Calculated properties

PBEsol+SOC gives VWSe3Te in P3m1 an electronic density of states near the Fermi level (within about 0.2 eV) of 0.288 states/eV per atom, a largest single-site spin moment (m$_{max}$) of 0.774 Bohr magnetons and a maximum absolute site-resolved orbital moment m$_{orb}$ of 0.010 Bohr magnetons.

BLYP gives rhombohedral Ir$_{4}$Ru in R-3m an electronic density of states near the Fermi level (within about 0.2 eV) of 0.926 states/eV per atom.

LAK predicts that rhombohedral GaCa$_{2}$IO$_{6}$ in R3 has an electron effective mass of 0.92 m₀.

DFT (LDA) gives monoclinic AgP$_{2}$ in P2$_{1}$/c a calculated electronic band gap of 0.5 eV.

r2SCAN+D3(BJ) gives tetragonal K$_{4}$H$_{3}$F in I4/mmm an ε(0) of 7.

DFT-r2SCAN predicts that monoclinic Nb$_{2}$InYO$_{8}$ in P2 (remark: doubtful: the cell and its end members may not have kept one structure) has an alloy formation enthalpy from the P2/c parent compounds InNbO$_{4}$ and YNbO$_{4}$ of 22.77 meV atom⁻¹.

DFT-HSE06 gives tetragonal AgMg$_{2}$BaSi in I4mm an electronic density of states near the Fermi level (within about 0.2 eV) of 0.375 states/eV per atom.

r2SCAN+D3(BJ) gives 1T-HfS$_{2}$ in P-3m1 (-4.5% strain applied along the [11-20] axis) a V/N of 22 Å³/atom.

DFT-HSE06 gives monoclinic PtSn$_{2}$HfS$_{8}$ in C2/m a calculated E$_{g}$^dir of 1.722 eV.

SCAN+rVV10 predicts that Ti2PtNiGe2 in R3m has a ΔE$_{f}$ of -1.0 eV atom⁻¹.

BLYP predicts that CrNi4 in I4/m has a V/N of 11 Å³/atom.

HLE17 predicts that PbBe3TeSSe2 in Cm (remark: doubtful) has a hole conductivity effective mass (directional harmonic mean) of 0.797 m₀.

DFT (LDA) predicts that orthorhombic In$_{2}$PdLa in Cmcm (remark: doubtful: it includes the strain energy of another functional's geometry) has a ΔE$_{f}$ of -0.7 eV atom⁻¹.

spline MEAM (force field) gives monoclinic Si in C2/m ((001)-plane biaxial strain: +4.5%) an E$_{strain}$ of 37.63 meV atom⁻¹ and a mean in-plane stress (negative in compression) of 6.449 GPa.

GLLB-SC gives B3 AlAs ((001)-plane biaxial strain: -0.75%) a calculated electronic band gap of 2.4 eV. As measured, unstrained AlAs (F-43m) has a band gap of 2.13 eV (indirect).

rSCAN predicts that hexagonal ZnNi$_{3}$Si$_{2}$ in P6/mmm has an electronic density of states near the Fermi level (within about 0.2 eV) of 0.426 states/eV per atom.